## an O vacancy near the interface of SiO2 on the polar faces of Al0.25Ga0.75N, 1.1 Å into the amorphous SiO2 from interface 2, the N face, (000-1), of Al0.25Ga0.75N against SiO2, total charge 0, reaction: Si-Si + H2O → Si-OH + H-Si
r²SCAN+rVV10 results
remark: one path at one site in one model; the bonds that change differ from those named; an end point may not be fully relaxed; the reactants have a lower arrangement; not checked against measurements
relative energy of the initial state (zero: separated neutral site and H2O gas molecule): -0.58 eV

## monoclinic HfO2, Sc_Hf-S_O pair, charge 0, spin 1/2, on the O site with 3 Hf at a mean 2.08 Å, about C1 symmetry, nucleus: O with 4 Hf at 2.15 to 2.26 Å, 2.84 Å from the atom with the most spin
r²SCAN on HSE06 geometries results
remark: this charge is never the stable one; in a test radical the isotropic part was over 25% off the all-electron value
¹⁷O isotropic hyperfine coupling constant: -18.6 MHz
anisotropic part b of the ¹⁷O hyperfine interaction (A∥ = a_iso + 2b): -7.56 MHz

## gaseous Sn(SiCl3)Cl3, name: trichloro(trichlorosilyl)tin
binary-encounter-Bethe (BEB) theory on G0W0 levels//ωB97X-D3(BJ) results
remark: this method missed its lab check
maximum total electron ionization cross section σ_max: 25.8 Å²

## monoclinic P21/c ZrO2 with 1.56% anion-site C doping and 1.56% of O sites vacant for charge compensation, no applied stress or strain, modeled with a Zr32CO62 cell
LDA results
remark: not checked against measurements
average ion-clamped dielectric constant ε∞: 5.43

## Σ99 (771)[1-10] symmetric tilt grain boundary in rock-salt MgO
GGA-PBEsol results
remark: not checked against measurements; a lower structure may exist; may depend on the cell's size
σGB (grain boundary energy): 1.630 J/m²

## HBr-covered hexagonal La2O3(0001) (11.6 HBr per nm², starting from the bare surface), removal of one surface atom as H2O(g), surface unit cell of 1.20 nm²
rev-vdW-DF2//r²SCAN+rVV10 results
remark: not checked against measurements; a rebuilt layer, which a real surface needn't reach; an upper bound
ΔE_removal at the most favorable site found, with any ligands drawn from the surface: 1.20 eV

## interstitial Si near the interface of HfO2/SiO2 on Si(001), 2.6 Å into the amorphous SiO2 from interface 1, the upper (001) face of Si against SiO2, bonded to 2 O at charge +2, bonded to 1 O + 2 Si at charge -2
HISS results
remark: one site in one model; includes a wider rearrangement of the stack; the defect moves or rebonds away from this site; the same calculation in HSE06 missed its lab check
Hubbard U of the defect level, U_eff, with q = 0 as the middle charge state: 1.56 eV

## zinc-blende GaAs, W_i center, defect charge +2, total spin 1, approximate point group C3v
DD-PBE0 on HSE06 geometries results
sum of As atomic spin populations: 0.51 electrons
sum of Ga atomic spin populations: 0.18 electrons
sum of W atomic spin populations: 1.31 electrons

## hydrogen interstitial (H_i) in a-In-Ga-Zn-O with In:Ga:Zn = 3:1:2, sample #2, 168 atoms
HISS results
remark: a learned potential made the glass; the activation energy is too high, to judge by measurements
long-range diffusion barrier relative to the most stable site, q = +1: 1.57 eV

## a-InGaO (In:Ga = 2:1), O atom (bonded to 2 In and 1 Ga at 1.87 to 2.15 Å), sample 3, generated by quenching, no defect introduced
r²SCAN with semicore states results
remark: such values missed their lab check; a learned potential made the glass
¹⁷O quadrupole coupling constant (C_Q): 4.77 MHz

## monoclinic ZrO2 [P21/c, #14], O_i-Si_Zr pair, charge -1, spin 1/2, about C1 symmetry, nucleus: Zr with 7 O at 2.08 to 2.21 Å, 3.28 Å from the atom with the most spin
DD-PBE0 on HSE06 geometries results
remark: this charge is never the stable one; the isotropic part is numerically unsure by about 3 MHz; the isotropic part lacks core polarization
isotropic component of the ⁹¹Zr hyperfine tensor: 5.35 MHz

## a-InGaO (In:Ga = 3:1), O atom (of a hydroxyl; neighbours In at 2.19 Å (which has 5 O), In at 2.21 Å (6 O); H at 0.972 Å; 0.97 Å from the defect) at interstitial H (charge +1; as a hydroxyl; nearest metals In at 2.4 Å, In at 2.6 Å, Ga at 2.8 Å, In at 2.8 Å and In at 3.0 Å)
HSE06 ΔSCF on r²SCAN geometries results
remark: a learned potential made the glass; includes a lasting rearrangement of the glass; without the cell's charged background, about 0.2 eV higher per unit of positive charge
O 1s XPS binding energy shift vs. the mean over O atoms in the defect-free film: 1.31 eV

## tetragonal P4mm PbZr0.5Ti0.5O3(001) slab between two TiC(001) contacts held at the same potential, 16 cation planes thick, ending in (Zr,Ti)O2 below and PbO above, ordered alloy, rock-salt TiC strained to fit the film, abrupt single-domain model, at the bottom electrode
TASK on r²SCAN+rVV10 geometries results
remark: the same calculation in r2SCAN+rVV10 missed its lab check; the electrode is strained by up to 7.7%; carriers spilled into the film in r2SCAN+rVV10, so barriers and fields reflect a pinned band edge, not the interface; includes any change in the interface's bonding
electron barrier change ΔΦn upon polarization switching (away from the electrode minus toward it): 1.20 eV

## H transfer from adsorbed CH3CH2OH to the surface, leaving adsorbed CH3CH2O, on Ir(111) already bearing 1.9 MeCp ligands per square nanometer, 1.61 nm² surface supercell
harmonic transition-state theory on RPBE//rev-vdW-DF2 results
log10 of the reverse reaction rate per site in s⁻¹ at unit coverages and 300 °C: 8.4

## TiC [Fm-3m], dissolved Re, rich limits set by the pure elements or spontaneous vacancies, ignoring other compounds
PBEsol on r²SCAN geometries results
remark: not checked against measurements
activation energy for interstitial diffusion at equilibrium under Ti-rich conditions, referenced to the most stable site: 9.78 eV
activation energy for interstitial diffusion at equilibrium under C-rich conditions, referenced to the most stable site: 10.45 eV

## freestanding ZnO thin film with (0001) orientation and 10 cation layers derived from the wurtzite structure (P63mc), 2×2 supercell, 2 F⁻ adsorbed on the positive surface and as many H⁺ on the negative surface per 36 Å² cell
r²SCAN+rVV10 results
remark: not checked against measurements
layer-averaged cation Bader charge (cation layer 1, numbered from the positive face of the polarisation): 1.32 e
layer-averaged cation Bader charge (cation layer 2, numbered from the positive face of the polarisation): 1.27 e
layer-averaged cation Bader charge (cation layer 3, numbered from the positive face of the polarisation): 1.27 e
layer-averaged cation Bader charge (cation layer 4, numbered from the positive face of the polarisation): 1.27 e
layer-averaged cation Bader charge (cation layer 5, numbered from the positive face of the polarisation): 1.27 e
layer-averaged cation Bader charge (cation layer 6, numbered from the positive face of the polarisation): 1.27 e

## reaction Al(CH3CH(CH2)CH3)I2* → Al(CH3CH(CH2)CH3)I* + I* on Al-terminated D023-ZrAl3(110)
harmonic transition-state theory on rev-vdW-DF2 results
remark: this method missed its lab check on barriers; no saddle was found on the path; a reactant or product has no intact minimum
log10 of the reverse reaction rate per site in s⁻¹ at unit coverages and 300 °C: 10.4

## bare CoSi2(111), ending in a Si-Co-Si trilayer, ordered monolayer of the phosphonic acid C18H39O3P (R-PO(OH)2 → RPO3H* + ½ H2, R = octadecyl), molecular coverage 4.1 nm⁻², 2 per periodic cell
r²SCAN+rVV10 on rev-vdW-DF2 geometries results
remark: this kind of calculation missed its lab check; such changes were mostly too negative; a proton has passed between the heads, so the equation gives their average form; includes a rearrangement of the surface
coating-induced work function change: -3.31 eV

## cubic Si [Fd-3m, #227], Si-site W impurity at the Frank partial bounding an extrinsic stacking fault, Burgers vector 1/3⟨111⟩, line along ⟨110⟩, fault plane (111), core structure: 5/7 ring, with every atom fourfold, one defect per 15.4 Å of line
dielectric-dependent r²SCAN hybrid on r²SCAN geometries results
remark: the same calculation in r2SCAN missed its lab check
defect–dislocation binding energy for q = 0, positive for attraction: 1.46 eV

## the gas-phase dissociative electron attachment e⁻ + GaH2(hmds) → GaH2⁻ + hmds, hmds: bis(trimethylsilyl)amido
B2GP-PLYP-D3(BJ)//ωB97X-D3(BJ) results
remark: not checked against measurements
Eth (thermochemical, 0 K): 3.21 eV

## clean β-Ga2O3(010) surface, O atom (bonded to C, and to 2 Ga of the surface) of intact adsorbed acetic acid, adsorbed at an areal density of 0.73/nm²
HSE06 ΔSCF on r²SCAN+rVV10 geometries results
remark: its lab check passed, but had no case like this; the surface is metastable, as it has a lower form; at best metastable, as a reacted form is lower; a bond of the surface opens
binding energy Eb of the oxygen 1s level with respect to the vacuum level of the surface without adsorbates (calibrated to one measured line): 537.28 eV
EB(O 1s) − EB(substrate O 1s): 0.99 eV

## amorphous GeSe, reaction Ge-Ge + H2O → Ge-OH + H-Ge of one molecule with one Ge-Ge bond, at one 2.56 Å bond picked as typical, with the attacked Ge bonded to 1 Se and 2 Ge, and the leaving Ge to 1 Se and 3 Ge at angles of 98°, 128° and 132° to the bond
r²SCAN+rVV10 results
remark: this method missed its lab check on reaction energies; a learned potential made the glass; the attacked bond doesn't fully break; includes a lasting rearrangement of the glass
reaction energy ΔE referenced to the isolated molecule and the bare glass, negative if favorable: 0.54 eV

## reaction 2 Ni(CH2CHCH2)Cp(g) + 17/2 [AlH(CH3)2]2(g) → Ni2Al3(s) + 2 Al(CH2CHCH2)(CH3)2(g) + 2 AlCp(g) + 10 Al(CH3)3(g) + 17/2 H2(g)
RPBE//rev-vdW-DF2 results
remark: this method missed its lab check, putting depositions too far uphill
electronic energy of reaction: 2.02 eV
free energy change of the reaction at 200 °C, 1 bar of each gas: -6.71 eV
free energy change of the reaction at 300 °C, 1 bar of each gas: -8.38 eV
free energy change of the reaction at 400 °C, 1 bar of each gas: -10.06 eV

## the transition state of the gas-phase ligand exchange TaHCl4 + SiH4 → TaH2Cl3 + SiH3Cl, singlet path
ωB97X-D3(BJ) results
r_Ta–Cl (breaking bond): 2.50 Å
MBO(Ta–Cl) for the breaking bond: 0.58
r_Si–H (breaking bond): 1.73 Å
MBO(Si–H) for the breaking bond: 0.38
Ta···H separation in the nascent bond: 1.82 Å
Mayer bond index for the forming Ta-H bond: 0.53